First-principles data

| compound | space group | functional | max. thickness-shear k² [%] | largest thin-film piezoelectric coefficient e31,f [C/m²] | max. energy harvesting FoM [GPa] |
|---|---|---|---|---|---|
| Be2Se3Zn | No. 9 | r2SCAN meta-GGA | 0.5 | 0.15 | 0.3 |